First-principles data

Crystal & Space group & Case & Theory & Remark & Result \\
\hline
NbVO$_{4}$ & Pmn2$_{1}$, #31 & uniaxial strain ∥ [010]: +1.5% & DFT (PBEsol) & - & longest distance from Nb to its first shell of neighbours 2.168 Å; mean transverse strain -0.595 % \\
Ti$_{2}$Nb$_{2}$CoRu$_{3}$ & Fmmm, #69 & - & DFT (PBEsol) & doubtful & longest distance from Nb to its first shell of neighbours 2.668 Å \\